[RPBE] W substituting for Sc at the Σ5 (310)[001] symmetric tilt grain boundary in L12 Al3Sc, 0.95 solute atoms per nm² (remark: not checked against measurements): segregation energy at the most favorable site relative to the corresponding bulk Al₃Sc site, negative if segregating = -0.71 eV